Within r2SCAN meta-GGA, a (101)-oriented surface of tetragonal MgCdSi2P4 (I-4) (terminated by half a layer of P over Cd and, on the other side, terminated by half a layer of P over Mg) is found to have a mean surface energy γ of 0.99 J/m^2, an occupied surface-state level above the bulk VBM of 0.26 eV and a half the trace of the mean surface stress tensor (tensile positive) of 2.4 N/m. Within r2SCAN meta-GGA, a (100)-oriented surface of tetragonal Hf2NbIn (P4/mmm) (terminated by 2 Hf over NbIn and, on the other side, terminated by NbIn over 2 Hf) is found to have a mean surface energy γ of 2.01 J/m^2 and a half the trace of the mean surface stress tensor (tensile positive) of 1.2 N/m.